DFT results

We ran MS-B86bl on an Al_Ti^{×} center in tetragonal Ti2MoAl [P4/mmm, No. 123] (32-atom supercell, referenced to the pure elements) (remark: doubtful: it includes the strain energy of another functional's geometry) and found that its E_form is 0.44 eV.
We ran r2SCAN on a Te_i^{×} center in monoclinic Ge4SeTe3 [Cm, No. 8] (24-atom supercell, referenced to the pure elements) and found that its E_form is 2.43 eV.
We ran r2SCAN on a neutral Zr vacancy in L12 ZrAl3 [Pm-3m] (32-atom cell, Al-rich) and found that its E_form is -0.22 eV.
When a neutral Nb-on-Co antisite in NbRuCoNi [Pmmm] (32-atom cell, from the pure elements) is calculated with PBEsol, the E_form is 0.81 eV.
When a neutral Zn vacancy in Ir7Zn [Fm-3m] (32-atom cell, Zn-rich) is calculated with r²SCAN+SOC, the E_form is 1.88 eV.
We ran PBEsol on a Sc_i^{×} center in cubic Ba2ScRuO6 [Fm-3m, No. 225] (30-atom supercell, referenced to the pure elements) (remark: not the ground state; doubtful: the cell isn't fully relaxed) and found that its E_form is -1.38 eV.
When a V_Cd^{×} center (next to 2 S and 2 Se) in orthorhombic Cd4SSe3 [Amm2, No. 38] (32-atom supercell, referenced to the pure elements) is calculated with r²SCAN+rVV10+SOC (remark: doubtful: it includes the strain energy of another functional's geometry), the E_form is 4.09 eV.
We ran MACE-MPA-0 (machine-learned potential) on a V_C^{×} center (site 3 of 3) in monoclinic Hf6Zr2C3N5 [Cm, No. 8] (48-atom supercell, referenced to the pure elements) and found that its E_form is 1.78 eV.